{"compound": "Si(100)-(2×1):H with one H bonded to each Si of every dimer", "system": "cell's unreacted Si-H bonds (7, held in place) around the step Si-H* + Si(nPr)(OMe)3 → Si-Si(nPr)(OMe)2* + MeOH, slab model with a cell area of 1.2 nm²", "method": "PBEsol Born charges", "remark": "not checked against measurements; rough, from few k-points", "total IR absorption intensity of these bonds' stretches in the step's initial state (E-field along the surface normal) [km/mol]": 95}